Computed values

An O atom (bonded to 1 In and 2 Ga; 3.58 Å from the defect) at an O vacancy with one H 2.1 Å away (charge -1; as H on metal; the missing O was bonded to 2 In and 1 Ga; the metals nearest to the vacant site are Ga at 1.6 Å, In at 2.0 Å, In at 2.2 Å, In at 3.7 Å and Ga at 3.7 Å) in amorphous indium gallium oxide with an atomic In:Ga ratio of 1:1 was studied in HSE06 on r²SCAN geometries (remark: such values missed their lab check; a learned potential made the glass; it may ionize in a larger cell; metals trap two of the electrons, and in HSE06 such forms are almost never as stable as charge +1), where its quadrupole coupling C_Q of ¹⁷O equals 5.48 MHz.
An O atom (bonded to 3 In and 1 Ga at 1.90 to 2.65 Å) in amorphous indium gallium oxide with an atomic In:Ga ratio of 2:1 (defect-free, quenched sample 8) was studied in r²SCAN (remark: such values missed their lab check; a learned potential made the glass; the sign means little, as η is near 1), where its quadrupole coupling C_Q of ¹⁷O equals 2.43 MHz and its field-gradient asymmetry η equals 0.93.
Within HSE06 on r²SCAN geometries, an O atom (bonded to 1 In and 3 Zn at 2.02 to 2.36 Å) in amorphous indium zinc oxide with an atomic In:Zn ratio of 1:3 (defect-free, quenched sample 7) (remark: such values missed their lab check; a learned potential made the glass; the sign means little, as η is near 1) is found to have a quadrupole coupling C_Q of ¹⁷O of -1.49 MHz.
Within HSE06 on r²SCAN geometries, an O atom (bonded to 1 Ga and 2 Zn; 3.10 Å from the defect) at an O vacancy with one H 3.4 Å away (charge -1; as H on metal; the missing O was bonded to 1 Ga and 3 Zn; the metals nearest to the vacant site are Zn at 1.5 Å, Ga at 1.6 Å, Zn at 2.8 Å, Zn at 3.3 Å and Zn at 3.4 Å) in amorphous In-Ga-Zn oxide (In:Ga:Zn = 1:1:2) (remark: such values missed their lab check; a learned potential made the glass; metals trap two of the electrons, and in HSE06 such forms are almost never as stable as charge +1) is found to have a quadrupole coupling C_Q of ¹⁷O of 5.33 MHz.
Within HSE06 on r²SCAN geometries, an O atom (bonded to 1 In and 2 Ga at 1.83 to 2.17 Å) in amorphous In-Ga-Zn oxide (In:Ga:Zn = 3:2:1) (defect-free, quenched sample 8) (remark: such values missed their lab check; a learned potential made the glass) is found to have a quadrupole coupling C_Q of ¹⁷O of 5.14 MHz.
Within HSE06 on r²SCAN geometries, an O atom (bonded to 4 Zn; 3.68 Å from the defect) at an O vacancy holding two H (charge +2; as one H on metal and a hydroxyl; the missing O was bonded to 3 In and 1 Zn; nearest metals Zn at 1.9 Å, In at 2.1 Å, In at 2.2 Å, Ga at 3.7 Å and In at 3.8 Å) in amorphous In-Ga-Zn-O (In:Ga:Zn = 2:1:2) (remark: such values missed their lab check; a learned potential made the glass) is found to have a quadrupole coupling C_Q of ¹⁷O of -1.60 MHz.
An O atom (bonded to 3 In; 2.18 Å from the defect) at interstitial H (charge +1; as a hydroxyl; nearest metals Ga at 2.4 Å, In at 2.6 Å, Ga at 2.6 Å, In at 2.9 Å and In at 2.9 Å) in amorphous In-Ga-Zn-O (In:Ga:Zn = 3:1:1) was studied in r²SCAN (remark: such values missed their lab check; a learned potential made the glass), where its quadrupole coupling C_Q of ¹⁷O equals 3.62 MHz and its field-gradient asymmetry η equals 0.32.
Within LAK on r²SCAN geometries, an O atom (neighbours In at 2.10 Å (which has 5 O), In at 2.11 Å (5 O), In at 2.14 Å (5 O); 2.44 Å from the defect) at an O vacancy holding two H (charge 0; as two H on metals; the missing O was bonded to 4 In; nearest metals In at 2.1 Å, In at 2.3 Å, In at 2.4 Å, In at 2.8 Å and Zn at 3.7 Å) in amorphous indium zinc oxide with an atomic In:Zn ratio of 2:1 (remark: such values missed their lab check; a learned potential made the glass) is found to have a quadrupole coupling C_Q of ¹⁷O of 4.48 MHz and a field-gradient asymmetry η of 0.56.
An O atom (bonded to 1 In and 2 Ga at 1.81 to 2.10 Å) in amorphous In-Ga-Zn oxide (In:Ga:Zn = 1:4:1) (defect-free, quenched sample 3) was studied in HSE06 on r²SCAN geometries (remark: such values missed their lab check; a learned potential made the glass; the sign means little, as η is near 1), where its quadrupole coupling C_Q of ¹⁷O equals 3.58 MHz.
An O atom (bonded to 2 Ga and 1 Zn at 1.84 to 2.10 Å) in amorphous In-Ga-Zn-O (In:Ga:Zn = 1:3:2) (defect-free, quenched sample 8) was studied in r²SCAN (remark: such values missed their lab check; a learned potential made the glass), where its quadrupole coupling C_Q of ¹⁷O equals 3.40 MHz and its field-gradient asymmetry η equals 0.49.
Within r²SCAN, an O atom (bonded to 2 In and 1 Ga; 3.52 Å from the defect) at interstitial H (charge -1; as a hydroxyl; nearest metals In at 2.5 Å, In at 2.7 Å, In at 2.8 Å, Ga at 2.8 Å and Ga at 2.9 Å) in amorphous In-Ga-Zn-O (In:Ga:Zn = 10:1:1) (remark: such values missed their lab check; a learned potential made the glass; it may ionize in a larger cell; metals trap two of the electrons, and in HSE06 such forms are almost never as stable as charge +1) is found to have a quadrupole coupling C_Q of ¹⁷O of 4.92 MHz and a field-gradient asymmetry η of 0.55.
An O atom (bonded to 4 In; 3.17 Å from the defect) at an O vacancy (charge 0; the missing O was bonded to 2 In and 2 Zn; nearest metals In at 1.7 Å, Zn at 1.7 Å, In at 2.4 Å, Zn at 2.7 Å and Zn at 3.1 Å) in amorphous In-Ga-Zn-O (In:Ga:Zn = 5:1:6) was studied in LAK on r²SCAN geometries (remark: such values missed their lab check; a learned potential made the glass), where its quadrupole coupling C_Q of ¹⁷O equals -3.09 MHz.